compound, space group, case, theory, result
clean GaN(10-10), -, "surface Ga atom (bonded to 3 N, and to N of the adsorbate; level with the adsorbate-free surface's top heavy atom) beside intact adsorbed NH3, coverage 1.01 per nm²", r2SCAN on r2SCAN+rVV10 geometries, "ground-state QTAIM charge of Ga 1.62 e; Bader charge on Ga in the core-hole state, including the charge of the hole 1.94 e"
zinc-blende GaP, F-43m, "S on P's site, charge +1, atom: Ga with 3 P at 2.34 Å and 1 S at 2.45 Å, 2.5 Å from the defect", r²SCAN, Ga Bader charge q (ground state) 0.86 e; change in Ga Bader charge relative to the perfect crystal 0.06 e